Calculated properties

[PBEsol] ZnPtSr2 in Amm2: lowest ω_opt(Γ) (< 0 if imaginary) = 76.60 cm-1, electron-phonon interaction constant lambda = 0.239, electron mean free path at room temperature = 10.21 nm
[PBEsol] AlGaIn3P5 in R3m: lowest ω_opt(Γ) (< 0 if imaginary) = 41.47 cm-1, average lattice thermal conductivity at room temperature = 24.83 W m-1 K-1, κL perpendicular to c at room temperature = 28.26 W m-1 K-1, lattice thermal conductivity parallel to c (300 K) = 17.97 W m-1 K-1, isotopically pure lattice thermal conductivity κ_pure at room temperature, averaged over x, y and z = 25.07 W m-1 K-1
[PBEsol] ordered Sn0.5Si0.125Ge0.375 in R3m: lowest ω_opt(Γ) (< 0 if imaginary) = 30.12 cm-1
[HSE06] PdPtTa2 in Amm2: lowest ω_opt(Γ) (< 0 if imaginary) = 91.24 cm-1